crystal  system  theory  remark  result
reaction Ru(dmpd)2* + O* → Ru(CH3C(CH)CHC(CH2)CH3)(dmpd)* + OH* on Ru(0001)  dmpd: 2,4-dimethylpentadienyl  harmonic transition-state theory on r²SCAN+rVV10//rev-vdW-DF2  the same calculation in rev-vdW-DF2 missed its lab check on barriers; a lower path, on which other bonds change too, may exist  log10 of the forward reaction rate per site in s⁻¹ at unit coverages and 200 °C 1.8; log10 of the forward reaction rate per site in s⁻¹ at unit coverages and 300 °C 3.8; log10 of the forward reaction rate per site in s⁻¹ at unit coverages and 400 °C 5.3; log10 of the site-normalized backward rate constant in s⁻¹ at unit coverages, 300 °C -22.1
splitting of chemisorbed HCl into chlorine and hydrogen adatoms on Mo(110) pre-covered by chlorine at 8.0 atoms/nm²  1.12 nm² cell  harmonic transition-state theory on optB88-vdW//rev-vdW-DF2  the same calculation in rev-vdW-DF2 missed its lab check on clean surfaces' barriers; the layer rearranges into a higher form than its reference, and a lower one may exist; the saddle is mainly another motion than the bond's breaking  log10 of the forward rate coefficient in s⁻¹ at 200 °C 7.5; log10 of the forward rate coefficient in s⁻¹ at 300 °C 8.2; log10 of the forward rate coefficient in s⁻¹ at 400 °C 8.7; log10 of the site-normalized backward rate constant in s⁻¹ at unit coverages, 300 °C -0.5
breakdown of Rh(CH2CHCH2)2(CH2CHCH) already adsorbed on rhodium (211) into Rh(CH2CHCH2)2* and CH2CHCH*  -  harmonic transition-state theory on r²SCAN+rVV10//rev-vdW-DF2  the same calculation in rev-vdW-DF2 missed its lab check on barriers; the saddle is mainly another motion than the bond's breaking; the slab's lower magnetic state isn't used  log10 of the forward rate coefficient in s⁻¹ at 200 °C 11.3; log10 of the forward rate coefficient in s⁻¹ at 300 °C 11.6; log10 of the forward rate coefficient in s⁻¹ at 400 °C 11.8; log10 of the site-normalized backward rate constant in s⁻¹ at unit coverages, 300 °C 6.7